First-principles data

zinc blende GaN, temperature: 300, bands: hse06, carriers: electrons, doping: 19; derived from HSE06 and from r²SCAN's bands fitted to HSE06's (with spin-orbit coupling); calculated Eg (with SOC) 3.00 eV [measured: band gap 3.3 eV (zincblende, low temperature)]